Calculated properties

(010)-oriented Tl₂Cu₂S₃ surface (Pnma) by DFT (r2SCAN) → surface energy σ 0.26 J/m^2